Simulation summary

1. triclinic Cs4Na2Cu4CoAlF24 (P1): r²SCAN+U bulk modulus B 44 GPa
2. hexagonal Nb2MnFe3 (P6_3/mmc): r2SCAN meta-GGA bulk modulus B 164 GPa
3. rhombohedral silver orthovanadate (R-3): r2SCAN meta-GGA bulk modulus B 68 GPa
4. VSi19CN29H10 (P1): r2SCAN meta-GGA bulk modulus B 109 GPa